First-principles data

r2SCAN run on Ca2CoSi (P4/nmm) finished: net magnetic moment μ = 0.0 μB per atom
r²SCAN+rVV10 run on AgCuI2 (I-42d), (111) facet finished: γ_surf = 0.2 J/m2
r2SCAN run on Sc2S3 (P-1) finished: theoretical density = 2.90 g/cc, E_hull (compound itself excluded from the hull) = 36 meV per atom, cohesive energy per atom = 5.54 eV per atom [measured: Sc2S3 (Fddd): density 2.91 g/cm³, cohesive energy 5.71 eV per atom (heats of formation)]
r2SCAN run on Mo2S7 (P3m1) finished: electronic part of the relative permittivity at the r²SCAN level = 9.50
r2SCAN run on Zr4MoGe3 (I4/mcm), (111) facet finished: γ_surf = 1.9 J/m2
r²SCAN+U run on CoZr4(AsO4)6 (R-3) finished: theoretical density = 3.89 g/cc, E_hull (compound itself excluded from the hull) = 21 meV per atom
r2SCAN run on Bi4Al5Ir3O18 (P2), (100) facet (remark: perhaps lowered by a distortion) finished: γ_surf = 1.1 J/m2
r²SCAN+rVV10 run on Ba3Mg4Ir4 (I4/mmm) (remark: with spin-orbit coupling) finished: E_hull (compound itself excluded from the hull) = 78 meV per atom
r2SCAN run on Ta9Nb3In5C8 (Pmm2), (010) facet (remark: on (010), next to In) finished: ΔE‡_diss from H2O(g) (r²SCAN) = 0.59 eV, r2SCAN activation energy for dissociation of adsorbed H2O = 0.87 eV, transition-state energy ETS for dissociative adsorption of H2O (r²SCAN) = 0.59 eV, DFT-r2SCAN energy of side-by-side H2O dissociation products = -0.42 eV
r2SCAN run on NaNbO3 (P-1) finished: G-modulus = 20 GPa, tensile modulus = 49 GPa
r2SCAN run on FeNi3Pt2 (Cmmm) finished: net magnetic moment μ = 1.1 μB per atom
r2SCAN run on Zr4BN3 (Pm-3m) finished: net magnetic moment μ = 0.0 μB per atom
r²SCAN+rVV10 run on ZnTiN2 (Cc) finished: net magnetic moment μ = 0.0 μB per atom
r²SCAN+U+rVV10 run on Al4Cr5Se12 (P2/m) (remark: the magnetic order is undecided) finished: largest atomic magnetic moment = 3.61 μB, magnetic polarization J = 0.44 T, magnitude of the spin polarisation P at the Fermi energy = 100 %, energy change from FM to the most stable non-FM ordering = 0.0 meV per magnetic atom
r2SCAN run on Ti9N7 (P-1) finished: net magnetic moment μ = 0.0 μB per atom
r2SCAN run on Cu2Al2Ge (P-3m1), (01-11) facet (remark: perhaps lowered by a distortion) finished: γ_surf = 0.7 J/m2
r²SCAN+rVV10 run on Mg3ZnN (Pm-3m) finished: G-modulus = 57 GPa, tensile modulus = 137 GPa
r2SCAN run on BaRh2Se4 (P21/m), (201) surface finished: γ_surf = 0.5 J/m2
r2SCAN run on Ca5Au2Tl4 (Pbam) finished: net magnetic moment μ = 0.0 μB per atom
r²SCAN+rVV10 run on RbVN2 (Cmce) finished: calculated lowest direct bandgap = 1.57 eV
r2SCAN run on CaScHf3N5 (R3m) finished: net magnetic moment μ = 0.0 μB per atom
HSE06 run on La3BiO6 (Ia-3) finished: net magnetic moment μ = 0.0 μB per atom
r2SCAN run on Mg4TiN4 (Cmcm) finished: atomic volume = 12 Å³ per atom
r²SCAN+U run on CuBe4AlO6 (R-3m), (01-12) facet finished: ionization energy = 5.0 eV
r2SCAN run on BaRh5P3 (P4/nmm) finished: G-modulus = 34 GPa, tensile modulus = 88 GPa
r2SCAN run on CsTaTeO6 (Imma), (101) facet (remark: may be polar) finished: γ_surf = 1.2 J/m2
r2SCAN run on RhAl2 (I4/mmm) finished: net magnetic moment μ = 0.0 μB per atom
r2SCAN run on La2CrRuO6 (P2_1/c) finished: theoretical density = 7.18 g/cc, cohesive energy per atom = 6.24 eV per atom
r²SCAN+rVV10 run on Nb4KrF22 (P-1) finished: atomic volume = 16 Å³ per atom
the study of doping limits (r²SCAN, against HSE06's band edges) run on Rb2SnO2 (P212121) finished: p-type pinning level E_pin − E_VBM = 0.06 eV, n-type pinning energy below the CBM = 0.48 eV
r²SCAN+rVV10 run on ZrTiFeNiSb2 (I2_12_12_1) finished: formation energy per atom = -0.6 eV per atom
r2SCAN run on La2Cu2Se3S (P2_1) finished: theoretical density = 6.19 g/cc, E_hull (compound itself excluded from the hull) = 8 meV per atom, cohesive energy per atom = 4.86 eV per atom